Calculations on Si2H6 adsorbate on Mo3Si(110), Si-terminated with r2SCAN+rVV10//rev-vdW-DF2 (remark: the same calculation in rev-vdW-DF2 missed its lab check; an adsorbate has partly split) yield a binding energy to the surface (negative if bound) of -1.86 eV and an energy of formation from SiH4(g) and H2(g) of -1.74 eV.
Calculations on a neutral Sb atom on Si's site in H-terminated Si(111) (1.15 nm² cell) with RPBE//r2SCAN+rVV10 (remark: r2SCAN+rVV10 missed its lab check) yield a segregation energy from the eighth atomic layer to the top atomic layer (negative if favourable) of 0.45 eV, a segregation energy from the eighth atomic layer to the second atomic layer (negative if favourable) of 0.12 eV, a segregation energy from the eighth atomic layer to the third atomic layer (negative if favourable) of 0.03 eV, a segregation energy from the eighth atomic layer to the fourth atomic layer (negative if favourable) of 0.02 eV and a segregation energy from the eighth atomic layer to the top atomic layer, with that site's H gone to the gas as ½ H2 (negative if favourable) of -1.13 eV.